Computed values

[r2SCAN+SOC] Y3PtZn2 in No. 164, neutral H in an interstitial position (H_{i}), 36-atom cell, μ_i = μ_i(pure element) (remark: doubtful: it includes the strain energy of another functional's geometry): formation energy E_f = -0.2 eV
[DFT (LDA)] NiSnTe4 in P2/m, neutral Sn vacancy, 24-atom cell, from the pure elements (remark: doubtful: it includes the strain energy of another functional's geometry): formation energy E_f = 1.2 eV